Relaxed structures from a DFT study of interstitial H near the interface of orthorhombic Hf0.5Zr0.5O2(100) on amorphous SiO2

They can include metastable forms and reference structures, such as a clean host or a free molecule. Learned potentials proposed many of the starting structures, and made any amorphous part.

A periodic cell (HHf25O174Si37Zr25, net moment 1 μB), relaxed in r2SCAN:
262
Lattice="11.3069 0 0 0.0483 11.343 0 0 0 25.8547" pbc="T T T"
O 11.178 10.263 0.025
O 2.901 5.994 0.131
O 6.725 1.063 0.157
O 4.969 7.644 0.23
O 9.304 1.859 0.262
O 0.381 6.772 0.272
O 7.289 8.842 0.261
O 2.441 10.892 0.346
O 4.894 4.114 0.387
Zr 9.125 4.103 0.933
Zr 2.416 1.825 0.968
Hf 1.118 4.978 0.968
Hf 3.559 9.269 1.02
Zr 11.295 8.588 1.168
Hf 5.911 2.769 1.349
Zr 4.648 5.827 1.296
Zr 6.827 10.691 1.275
Hf 10.458 0.6 1.436
Hf 8.243 7.374 1.372
O 8.792 10.734 1.741
O 4.251 1.594 1.784
O 10.925 3.673 1.824
O 6.608 6.18 1.836
O 1.867 8.431 1.85
O 7.682 3.311 2.419
O 5.308 10.073 2.395
O 0.925 1.076 2.466
O 2.023 3.387 2.462
O 9.907 7.916 2.532
O 3.166 5.568 2.629
O 8.903 5.593 2.569
O 4.159 7.896 2.645
O 6.477 1.012 2.745
O 11.034 10.219 2.677
O 0.687 6.128 2.917
O 5.275 4.043 2.989
O 7.483 8.653 2.958
O 2.999 10.729 3.029
O 9.776 1.613 3.104
Zr 4.585 0.501 3.622
Zr 0.25 2.844 3.624
Zr 7.06 5.111 3.641
Zr 2.42 7.327 3.611
Zr 9.259 9.688 3.712
Hf 7.939 1.806 4.019
Hf 3.42 4.074 4.016
Hf 10.298 6.295 4.009
Hf 5.647 8.583 3.952
Hf 1.246 10.877 3.982
O 3.492 1.986 4.463
O 10.324 4.237 4.513
O 5.811 6.522 4.453
O 1.234 8.784 4.485
O 8.083 11.091 4.521
O 0.496 1.276 5.04
O 9.564 8.082 5.044
O 5.058 10.33 5.029
O 7.284 3.552 5.055
O 2.745 5.809 5.11
O 1.67 3.551 5.241
O 8.46 5.825 5.214
O 6.174 1.291 5.342
O 3.933 8.079 5.255
O 10.704 10.377 5.272
O 4.674 4.249 5.717
O 0.178 6.515 5.713
O 6.953 8.804 5.668
O 2.464 11.078 5.72
O 9.158 2.011 5.758
Zr 2.296 1.798 6.296
Zr 9.094 4.079 6.303
Zr 4.562 6.343 6.282
Zr 0.065 8.626 6.272
Zr 6.84 10.883 6.293
Hf 10.357 0.629 6.617
Hf 8.112 7.421 6.589
Hf 3.641 9.675 6.615
Hf 5.844 2.875 6.669
Hf 1.353 5.131 6.663
O 6.418 6.228 7.104
O 1.917 8.55 7.124
O 4.123 1.736 7.192
O 10.937 3.973 7.168
O 8.669 10.833 7.171
O 0.813 1.13 7.617
O 9.877 7.956 7.639
O 7.607 3.434 7.726
O 3.132 5.658 7.697
O 5.389 10.235 7.664
O 8.768 5.689 7.845
O 11.027 10.217 7.833
O 4.266 7.98 7.868
O 6.51 1.161 7.995
O 1.977 3.395 7.957
O 0.736 6.268 8.347
O 7.496 8.562 8.326
O 9.747 1.756 8.428
O 5.218 3.951 8.433
O 3.046 10.813 8.383
Zr 6.922 5.227 8.923
Zr 2.491 7.434 8.89
Zr 9.199 9.746 8.893
Zr 4.724 0.646 8.981
Zr 0.157 2.889 8.967
Hf 10.193 6.431 9.185
Hf 1.201 10.835 9.16
Hf 5.686 8.71 9.297
Hf 7.912 1.935 9.364
Hf 3.406 4.043 9.369
O 5.672 6.613 9.691
O 1.192 8.775 9.653
O 10.29 4.367 9.828
O 3.498 1.971 10.005
O 8.259 11.284 9.971
O 0.594 1.219 10.141
O 9.589 8.164 10.238
O 2.704 5.83 10.274
O 5.139 10.469 10.266
O 7.276 3.714 10.428
O 8.388 5.993 10.404
O 10.69 10.39 10.37
O 3.873 8.213 10.56
O 6.167 1.468 10.662
O 1.577 3.551 10.66
O 7.008 8.963 10.945
O 11.287 6.555 11.03
O 9.148 2.221 11.15
O 4.639 4.305 11.072
O 2.234 10.847 11.14
Zr 2.143 1.571 11.548
Zr 9.022 4.296 11.503
Zr 4.43 6.413 11.474
Zr 0.119 8.678 11.456
Hf 9.99 0.433 11.677
Zr 6.725 10.973 11.702
Hf 8.222 7.578 11.843
Hf 1.202 5.276 11.884
Hf 5.884 3.059 12.145
O 6.369 6.399 12.169
O 1.812 8.232 12.302
Hf 3.331 9.518 12.323
O 10.829 4.007 12.551
O 8.458 11.133 12.601
O 0.234 1.502 12.661
O 2.977 5.825 12.867
O 9.867 8.219 12.897
O 10.98 10.352 12.947
O 3.446 1.005 12.986
O 8.767 5.835 12.998
O 5.143 10.397 13.102
O 6.058 1.282 13.18
O 4.598 7.757 13.212
O 1.841 3.298 13.322
O 7.438 3.83 13.257
Si 0.224 2.889 13.473
O 7.275 8.32 13.536
O 4.496 3.445 13.597
Si 6.097 7.263 13.587
Si 4.761 0.506 13.808
O 0.762 5.882 13.8
Si 10.317 9.323 14.024
Si 7.815 5.179 14.161
O 2.672 9.88 14.184
Si 3.129 3.53 14.414
Si 2.24 6.15 14.357
O 6.495 6.051 14.636
O 0.27 8.75 14.846
O 10.926 2.708 14.921
O 9.184 9.687 15.121
O 2.85 4.907 15.212
O 2.494 7.471 15.229
Si 1.84 8.963 15.207
O 4.696 0.634 15.435
O 2.822 2.353 15.489
O 8.728 5.009 15.485
O 0.376 0.399 16.02
Si 11.096 1.875 16.306
Si 4.047 1.805 16.385
O 5.037 3.1 16.522
O 9.402 7.433 16.462
Si 9.171 9.038 16.622
Si 9.467 5.838 16.677
O 1.753 9.613 16.712
O 10.999 5.307 16.868
O 9.651 1.652 16.954
Si 0.524 10.57 17.165
O 0.673 2.83 17.273
O 7.472 2.86 17.317
O 7.755 9.266 17.414
O 10.428 9.749 17.388
Si 6.047 3.473 17.725
O 3.599 1.409 17.9
Si 0.103 4.176 17.985
Si 8.56 1.965 18.09
O 6.19 5.05 18.062
O 8.771 5.45 18.089
O 0.756 0.073 18.522
O 7.945 0.577 18.649
Si 7.409 5.733 18.907
Si 7.107 8.886 18.876
O 5.531 2.704 19.047
O 7.272 7.308 19.043
O 1.199 4.645 19.062
H 9.636 3.49 19.322
O 5.529 9.136 19.251
Si 4.196 1.852 19.366
O 9.12 2.67 19.435
O 1.613 7.111 19.727
O 7.95 9.696 19.999
Si 0.313 11.035 20.016
Si 8.471 11.225 20.037
O 0.652 9.479 20.136
O 4.615 0.528 20.165
O 10.056 11.245 20.188
Si 1.467 5.616 20.309
O 3.287 2.711 20.426
O 7.534 5.104 20.379
O 3.202 8.983 20.636
Si 1.692 8.409 20.685
Si 4.82 8.921 20.715
O 2.849 5.212 21.009
O 1.004 0.566 21.14
O 5.207 4.253 21.235
O 7.831 0.693 21.282
O 5.285 7.516 21.379
Si 3.669 3.919 21.479
O 0.34 5.617 21.494
Si 6.707 4.596 21.667
Si 4.705 0.236 21.763
O 5.284 10.058 21.785
O 7.425 3.252 22.188
O 1.121 8.015 22.156
O 3.265 0.371 22.427
Si 7.251 1.665 22.399
O 5.682 1.276 22.531
Si 1.702 0.693 22.578
O 6.589 5.755 22.8
Si 0.524 6.625 22.774
Si 5.55 7 22.896
O 3.447 3.68 23.071
O 1.444 2.172 23.181
O 4.17 6.64 23.645
O 10.461 6.69 23.628
O 1.184 10.955 23.658
O 8.068 1.363 23.771
O 1.682 6.171 23.794
O 6.252 8.181 23.773
Si 2.565 2.863 24.165
Si 2.877 6.911 24.624
O 3.341 1.726 24.993
O 2.707 8.445 25.112
Si 10.23 6.413 25.234
Si 7.923 1.888 25.268
Si 5.913 8.664 25.257
Si 1.125 11.101 25.252
O 1.909 3.58 25.521
O 10.717 4.776 25.526
O 7.445 3.395 25.623
O 5.229 10.091 25.615
O 0.592 1.223 25.793
O 8.668 5.876 25.789
O 9.709 7.957 25.814

A periodic cell (HHf25O174Si37Zr25, charge +1), relaxed in HSE06:
262
Lattice="11.3069 0 0 0.0483 11.343 0 0 0 25.8547" pbc="T T T"
O 9.709 7.976 0.033
O 11.224 10.241 0.059
O 6.762 1.058 0.185
O 2.908 5.994 0.157
O 4.982 7.633 0.234
O 9.334 1.887 0.29
O 0.378 6.786 0.317
O 7.292 8.844 0.257
O 4.922 4.136 0.408
O 2.474 10.918 0.379
Zr 2.421 1.829 0.969
Zr 9.132 4.125 0.97
Hf 1.119 4.983 0.983
Hf 3.581 9.293 1.066
Zr 11.308 8.586 1.222
Zr 4.663 5.834 1.315
Zr 6.848 10.681 1.296
Hf 10.474 0.597 1.449
Hf 5.923 2.782 1.373
Hf 8.238 7.394 1.414
O 4.25 1.619 1.79
O 8.804 10.749 1.76
O 10.927 3.717 1.857
O 6.603 6.207 1.886
O 1.88 8.458 1.885
O 7.694 3.326 2.44
O 5.32 10.087 2.406
O 0.941 1.089 2.464
O 2.025 3.398 2.455
O 3.189 5.581 2.648
O 8.898 5.609 2.597
O 9.91 7.93 2.575
O 4.169 7.907 2.664
O 11.039 10.229 2.7
O 6.482 1.02 2.755
O 0.708 6.163 2.935
O 5.295 4.061 2.999
O 7.492 8.707 2.957
O 3.023 10.748 3.035
O 9.802 1.632 3.108
Zr 4.598 0.51 3.623
Zr 0.261 2.848 3.628
Zr 2.433 7.329 3.622
Zr 7.067 5.119 3.663
Zr 9.275 9.697 3.734
Hf 7.958 1.814 4.029
Hf 3.434 4.08 4.023
Hf 10.312 6.303 4.029
Hf 5.659 8.593 3.969
Hf 1.267 10.882 3.992
O 3.525 1.997 4.473
O 10.36 4.25 4.533
O 5.847 6.541 4.483
O 1.268 8.797 4.508
O 8.12 11.109 4.54
O 0.524 1.283 5.034
O 5.08 10.347 5.03
O 7.31 3.562 5.064
O 2.768 5.819 5.118
O 9.583 8.097 5.063
O 1.694 3.552 5.24
O 8.485 5.828 5.229
O 3.962 8.083 5.269
O 10.73 10.379 5.279
O 6.21 1.297 5.351
O 4.702 4.271 5.713
O 0.203 6.54 5.719
O 6.984 8.83 5.667
O 2.493 11.099 5.717
O 9.19 2.035 5.757
Zr 2.317 1.802 6.289
Zr 9.117 4.085 6.304
Zr 4.583 6.347 6.285
Zr 0.086 8.633 6.274
Zr 6.865 10.891 6.292
Hf 10.373 0.637 6.614
Hf 8.129 7.433 6.595
Hf 3.659 9.684 6.615
Hf 5.864 2.885 6.668
Hf 1.371 5.139 6.66
O 6.431 6.255 7.12
O 1.93 8.579 7.14
O 4.139 1.764 7.199
O 10.951 3.999 7.181
O 8.684 10.856 7.189
O 0.831 1.145 7.6
O 9.899 7.969 7.646
O 7.63 3.447 7.724
O 3.15 5.672 7.691
O 5.411 10.248 7.654
O 8.778 5.702 7.848
O 11.041 10.227 7.831
O 1.991 3.406 7.946
O 4.277 7.994 7.874
O 6.524 1.173 7.993
O 0.764 6.288 8.341
O 7.527 8.59 8.325
O 9.778 1.776 8.425
O 5.25 3.981 8.424
O 3.076 10.839 8.372
Zr 6.945 5.234 8.912
Zr 2.506 7.443 8.878
Zr 9.232 9.75 8.884
Zr 4.746 0.649 8.962
Zr 0.181 2.894 8.951
Hf 1.227 10.835 9.147
Hf 10.216 6.434 9.179
Hf 3.43 4.05 9.348
Hf 5.712 8.72 9.287
Hf 7.937 1.941 9.352
O 5.713 6.628 9.694
O 1.227 8.784 9.662
O 10.326 4.373 9.835
O 3.546 1.983 10.004
O 8.319 11.297 9.988
O 0.643 1.228 10.112
O 9.61 8.172 10.236
O 5.181 10.483 10.245
O 2.74 5.841 10.258
O 7.309 3.723 10.416
O 8.421 5.99 10.404
O 10.726 10.39 10.365
O 6.206 1.47 10.641
O 1.609 3.557 10.635
O 3.898 8.216 10.555
O 7.032 8.978 10.947
O 11.324 6.574 11.012
O 9.17 2.235 11.144
O 4.667 4.323 11.055
O 2.282 10.864 11.122
Zr 4.466 6.421 11.444
Zr 0.133 8.681 11.441
Zr 2.18 1.565 11.509
Zr 9.049 4.296 11.487
Hf 9.98 0.429 11.658
Zr 6.747 10.982 11.683
Hf 1.237 5.284 11.845
Hf 8.239 7.58 11.831
Hf 5.907 3.062 12.101
O 6.393 6.405 12.162
O 1.815 8.261 12.304
Hf 3.353 9.514 12.305
O 10.86 4.014 12.532
O 0.263 1.501 12.62
O 8.459 11.151 12.605
O 3.009 5.833 12.832
O 9.894 8.206 12.889
O 10.968 10.355 12.944
O 3.457 1.026 12.981
O 8.784 5.828 12.996
O 6.079 1.29 13.143
O 5.157 10.419 13.077
O 7.445 3.834 13.235
O 4.619 7.766 13.179
O 1.892 3.296 13.275
Si 0.284 2.891 13.407
O 7.296 8.317 13.533
O 4.535 3.436 13.585
Si 6.11 7.276 13.567
Si 4.782 0.529 13.773
O 0.801 5.867 13.774
Si 10.337 9.306 14.013
Si 7.795 5.187 14.125
O 2.711 9.88 14.181
Si 2.277 6.143 14.314
Si 3.163 3.531 14.378
O 6.487 6.06 14.619
O 0.298 8.76 14.841
O 11.071 2.708 14.891
O 9.208 9.628 15.137
O 2.884 4.906 15.176
O 2.524 7.456 15.199
Si 1.878 8.945 15.173
O 4.751 0.684 15.407
O 2.847 2.383 15.493
O 8.665 5.005 15.489
O 0.364 0.302 16.005
Si 11.096 1.774 16.188
Si 4.092 1.836 16.356
O 5.061 3.153 16.519
O 9.489 7.378 16.485
O 9.541 1.627 16.637
Si 9.216 8.979 16.628
Si 9.376 5.797 16.702
O 1.798 9.554 16.701
O 10.795 5.039 17.008
Si 0.568 10.485 17.161
O 0.518 2.632 17.364
O 7.486 3.096 17.352
O 7.797 9.188 17.439
O 10.457 9.701 17.402
Si 5.996 3.606 17.74
Si 8.615 2.106 17.819
O 3.676 1.416 17.874
Si 11.177 3.904 18.061
O 6.09 5.184 18.112
O 8.652 5.528 18.123
O 0.882 11.331 18.511
O 8.072 0.933 18.724
O 9.711 3.141 18.737
Si 7.088 8.923 18.898
O 5.547 2.777 19.041
Si 7.323 5.818 18.981
O 5.484 9.066 19.197
Si 4.25 1.855 19.342
O 7.332 7.378 19.273
H 9.259 3.709 19.387
O 0.609 4.388 19.359
O 1.309 6.918 19.7
O 7.822 9.935 19.927
Si 8.466 0.033 20.027
Si 0.341 10.953 19.987
O 4.731 0.553 20.137
O 0.565 9.377 20.075
O 10.091 11.274 20.074
O 3.295 2.664 20.384
O 7.487 4.996 20.365
Si 1.188 5.473 20.405
O 3.101 8.743 20.428
Si 1.567 8.254 20.591
Si 4.706 8.807 20.624
O 2.65 5.081 20.898
O 0.991 0.438 21.159
O 5.092 4.345 21.223
O 8.009 0.873 21.293
Si 3.575 3.893 21.443
O 5.217 7.459 21.358
Si 4.696 0.179 21.72
Si 6.6 4.603 21.684
O 0.204 5.541 21.681
O 5.086 9.957 21.699
O 1.072 7.956 22.102
O 7.267 3.248 22.226
O 3.267 0.433 22.358
O 5.756 1.075 22.544
Si 7.253 1.657 22.457
Si 1.698 0.651 22.588
O 6.556 5.783 22.782
Si 0.476 6.641 22.861
Si 5.503 7.021 22.898
O 3.357 3.66 23.028
O 1.389 2.129 23.165
O 4.139 6.648 23.655
O 10.426 6.769 23.707
O 1.251 10.912 23.69
O 8.097 1.407 23.807
O 1.663 6.228 23.846
O 6.204 8.212 23.757
Si 2.499 2.846 24.154
Si 2.879 6.937 24.674
O 3.304 1.729 24.972
O 2.724 8.466 25.155
Si 7.949 1.902 25.316
Si 10.217 6.441 25.302
Si 5.91 8.668 25.266
Si 1.161 11.084 25.282
O 1.876 3.578 25.509
O 10.705 4.804 25.556
O 5.239 10.092 25.645
O 7.462 3.403 25.662
O 0.605 1.206 25.796
O 8.664 5.894 25.839

A periodic cell (HHf25O174Si37Zr25, net moment 1 μB), relaxed in HSE06:
262
Lattice="11.3069 0 0 0.0483 11.343 0 0 0 25.8547" pbc="T T T"
O 9.695 7.986 0.037
O 2.888 6 0.144
O 11.205 10.255 0.068
O 6.743 1.073 0.172
O 4.963 7.647 0.245
O 9.311 1.886 0.27
O 0.361 6.791 0.317
O 7.277 8.85 0.274
O 4.905 4.142 0.408
O 2.459 10.925 0.368
Zr 2.414 1.838 0.955
Zr 9.117 4.128 0.957
Hf 1.105 4.981 0.959
Hf 3.567 9.292 1.047
Zr 11.294 8.593 1.221
Zr 4.647 5.842 1.305
Zr 6.833 10.699 1.279
Hf 10.456 0.609 1.442
Hf 5.915 2.788 1.365
Hf 8.229 7.398 1.418
O 4.24 1.626 1.788
O 10.913 3.718 1.846
O 8.786 10.757 1.758
O 6.589 6.209 1.879
O 1.867 8.468 1.882
O 7.684 3.336 2.434
O 2.014 3.409 2.445
O 5.315 10.098 2.399
O 0.926 1.098 2.463
O 3.187 5.593 2.648
O 8.887 5.616 2.597
O 9.903 7.937 2.577
O 6.472 1.032 2.749
O 4.154 7.924 2.664
O 11.022 10.239 2.701
O 0.7 6.169 2.935
O 5.287 4.063 3.001
O 7.486 8.699 2.97
O 3.01 10.762 3.036
O 9.788 1.643 3.104
Zr 4.586 0.52 3.616
Zr 0.253 2.857 3.62
Zr 2.42 7.339 3.619
Zr 7.055 5.127 3.659
Zr 9.261 9.704 3.734
Hf 7.946 1.823 4.026
Hf 3.426 4.09 4.02
Hf 10.304 6.31 4.027
Hf 5.648 8.604 3.966
Hf 1.253 10.894 3.988
O 3.513 2.006 4.47
O 10.35 4.256 4.529
O 5.835 6.55 4.479
O 1.258 8.808 4.505
O 8.107 11.119 4.535
O 0.511 1.296 5.033
O 5.068 10.358 5.025
O 7.3 3.572 5.061
O 2.758 5.829 5.116
O 9.574 8.106 5.063
O 1.684 3.563 5.237
O 8.476 5.836 5.228
O 6.199 1.307 5.347
O 3.953 8.093 5.269
O 10.72 10.389 5.28
O 4.691 4.281 5.711
O 0.193 6.549 5.717
O 6.972 8.84 5.668
O 2.479 11.109 5.717
O 9.178 2.043 5.755
Zr 2.306 1.813 6.288
Zr 9.108 4.094 6.304
Zr 4.574 6.357 6.285
Zr 0.076 8.644 6.276
Zr 6.854 10.901 6.291
Hf 10.364 0.648 6.616
Hf 8.12 7.443 6.595
Hf 3.648 9.695 6.615
Hf 5.856 2.895 6.667
Hf 1.363 5.15 6.661
O 6.422 6.263 7.117
O 1.92 8.587 7.137
O 4.128 1.774 7.194
O 10.942 4.009 7.178
O 8.675 10.864 7.182
O 0.824 1.156 7.602
O 9.891 7.978 7.643
O 5.4 10.259 7.647
O 7.622 3.458 7.721
O 3.142 5.684 7.689
O 8.769 5.712 7.847
O 11.032 10.239 7.833
O 1.981 3.419 7.947
O 4.266 8.005 7.874
O 6.514 1.186 7.987
O 0.757 6.299 8.339
O 7.518 8.6 8.319
O 9.771 1.787 8.421
O 5.242 3.988 8.421
O 3.065 10.849 8.373
Zr 6.938 5.242 8.916
Zr 2.498 7.454 8.883
Zr 9.22 9.762 8.887
Zr 4.736 0.664 8.963
Zr 0.174 2.905 8.955
Hf 10.209 6.442 9.181
Hf 1.218 10.849 9.155
Hf 5.704 8.73 9.286
Hf 7.929 1.951 9.354
Hf 3.424 4.056 9.357
O 5.707 6.638 9.688
O 1.218 8.798 9.66
O 10.323 4.382 9.834
O 3.531 1.989 10.002
O 8.299 11.306 9.97
O 0.629 1.241 10.12
O 9.603 8.181 10.229
O 5.178 10.495 10.232
O 2.733 5.85 10.255
O 7.306 3.735 10.415
O 8.417 5.997 10.403
O 10.713 10.405 10.366
O 6.197 1.485 10.635
O 1.611 3.565 10.644
O 3.895 8.227 10.555
O 7.027 8.988 10.937
O 4.668 4.334 11.048
O 11.315 6.582 11.009
O 9.164 2.243 11.141
O 2.269 10.876 11.13
Zr 4.458 6.43 11.448
Zr 0.119 8.692 11.444
Zr 2.166 1.582 11.528
Zr 9.046 4.306 11.499
Hf 9.989 0.446 11.671
Zr 6.74 10.994 11.675
Hf 8.229 7.586 11.832
Hf 1.224 5.292 11.855
Hf 5.913 3.08 12.115
O 6.384 6.408 12.155
O 1.805 8.264 12.293
Hf 3.335 9.521 12.318
O 10.862 4.019 12.53
O 0.26 1.518 12.633
O 8.452 11.162 12.588
O 2.997 5.852 12.83
O 9.883 8.218 12.879
O 10.959 10.359 12.94
O 3.457 1.04 12.978
O 8.783 5.838 12.994
O 6.07 1.299 13.136
O 5.15 10.424 13.059
O 7.463 3.844 13.237
O 4.616 7.762 13.19
O 1.88 3.302 13.308
Si 0.263 2.902 13.446
O 7.284 8.321 13.521
O 4.535 3.474 13.569
Si 6.109 7.267 13.571
Si 4.779 0.528 13.771
O 0.795 5.891 13.768
Si 10.317 9.316 14.016
Si 7.827 5.188 14.156
O 2.691 9.89 14.18
Si 2.267 6.177 14.316
Si 3.174 3.553 14.386
O 6.5 6.056 14.615
O 0.282 8.767 14.83
O 10.988 2.731 14.899
O 9.177 9.634 15.115
O 2.884 4.935 15.169
O 2.5 7.487 15.21
Si 1.848 8.981 15.198
O 4.747 0.647 15.397
O 2.918 2.41 15.504
O 8.703 5.017 15.501
O 0.399 0.423 16.02
Si 11.118 1.902 16.288
Si 4.148 1.82 16.366
O 5.182 3.072 16.529
O 9.412 7.403 16.506
Si 9.176 9.006 16.624
Si 9.482 5.803 16.702
O 1.748 9.628 16.702
O 11.009 5.277 16.771
O 9.651 1.674 16.864
Si 0.516 10.584 17.152
O 0.664 2.843 17.279
O 7.763 9.239 17.424
O 10.429 9.75 17.357
O 7.585 2.941 17.478
Si 0.785 4.423 17.632
Si 6.12 3.497 17.772
O 3.695 1.395 17.869
Si 8.715 2.01 18.122
O 6.238 5.085 18.069
O 8.842 5.405 18.136
O 0.699 0.086 18.521
O 8.058 0.644 18.681
Si 7.473 5.715 18.939
Si 7.101 8.845 18.876
O 5.551 2.74 19.079
O 7.409 7.295 19.106
O 0.417 4.496 19.242
O 5.496 8.969 19.192
Si 4.258 1.818 19.349
O 9.484 2.636 19.387
H 10.069 3.397 19.371
O 1.299 6.915 19.7
O 0.715 9.416 19.997
O 7.812 9.756 20.001
Si 0.299 10.956 20.001
O 4.694 0.494 20.136
Si 8.476 11.222 20.054
O 10.043 11.054 20.238
O 3.301 2.618 20.397
O 7.48 5.052 20.405
Si 1.083 5.454 20.359
O 3.154 8.64 20.476
Si 1.597 8.24 20.58
Si 4.755 8.743 20.635
O 2.531 4.997 20.863
O 0.951 0.465 21.16
O 5.035 4.41 21.185
O 7.9 0.736 21.294
Si 3.542 3.887 21.411
O 5.298 7.414 21.378
Si 4.671 0.126 21.72
Si 6.564 4.588 21.65
O 0.142 5.558 21.669
O 5.103 9.913 21.703
O 1.026 7.981 22.079
O 7.169 3.191 22.16
O 3.233 0.347 22.36
Si 7.198 1.61 22.414
Si 1.675 0.636 22.575
O 5.695 1.039 22.568
O 6.525 5.695 22.839
Si 0.444 6.658 22.831
Si 5.524 6.97 22.918
O 3.355 3.667 23.012
O 1.402 2.115 23.17
O 4.128 6.662 23.658
O 10.409 6.791 23.708
O 1.206 10.912 23.691
O 8.058 1.421 23.778
O 1.638 6.25 23.823
O 6.231 8.158 23.784
Si 2.509 2.849 24.137
Si 2.856 6.941 24.655
O 3.315 1.746 24.978
O 2.705 8.468 25.154
Si 7.928 1.913 25.283
Si 10.203 6.451 25.294
Si 5.906 8.662 25.266
Si 1.139 11.093 25.277
O 1.868 3.581 25.494
O 10.692 4.809 25.545
O 5.232 10.09 25.628
O 7.448 3.412 25.657
O 0.593 1.216 25.798
O 8.654 5.902 25.84
